α-cristobalite SiO2(101) with 4.9 single silanols per nm², C atom (in a molecule with no bond to the surface; bonded to 2 O and C) of intact adsorbed CF3COOH, coverage 0.61 per nm² by r²SCAN ΔSCF on r²SCAN+rVV10 geometries (remark: not checked against measurements; less sure, as electrons probably drifted into a level that the hole pulls down) => core-level C 1s binding-energy shift (relative to C bonded to 2 O and C in gaseous CF3COOH) -0.55 eV, final-state (screening) part of the C 1s shift (relative to C bonded to 2 O and C in gaseous CF3COOH) -1.03 eV
adsorbate-free Ru(0001), C atom (bonded to H and 2 C, and to 2 Ru of the surface; one of 2 alike) of intact adsorbed Pt(MeCp)Me3, coverage 0.99 per nm² by PBEsol ΔSCF on r²SCAN+rVV10 geometries (remark: not checked against measurements; partly dissociated, with a bond stretched by over 18%; at best metastable, as a reacted form is lower) => core-level C 1s binding-energy shift (relative to C bonded to H, 2 C and Pt in gaseous Pt(MeCp)Me3, 1.43, 1.43 and 2.33 Å from its heavy neighbours, after adding the adsorbate-free surface's work function) -0.24 eV